{"compound": "InGaZnO₄ (amorphous)", "system": "O atom (bonded to 1 In, 1 Ga and 1 Zn at 1.83 to 2.18 Å), no defects, quench #1", "method": "r²SCAN", "remark": "such values missed their lab check; a learned potential made the glass", "nuclear quadrupole coupling constant C_Q of ¹⁷O [MHz]": 2.78, "quadrupole asymmetry parameter η": 0.29}